DFT results

According to r2SCAN+U+rVV10, Co₃Si₄O₁₀F₂ [P1̄] has a modulus of rigidity of 28 GPa and a tensile modulus of 75 GPa.
At the r2SCAN+U level, BiMg₂Fe₃O₉ [P6₃22] (remark: the magnetic order is undecided) shows a net spin moment of 0.00 μB/atom.
At the r2SCAN+rVV10 level, BiCuTiO₄ [Pca2₁] shows a volume of 14.6 Å^3/atom.
According to r²SCAN, Cu₃O₂(BO₃) [P2₁/c] has a K_0 of 148 GPa.